Calculated properties

Task: estimate the MACE-MPA-0 (machine-learned potential) result for cubic Ba1 Nb2 O6 Sr1 (Fm-3m, #225) (remark: doubtful: the cell and its end members may not have kept one structure).
Answer: ΔH_mix relative to BaNbO3 (Pm-3m) and SrNbO3 (Pm-3m) 5.063 meV atom⁻¹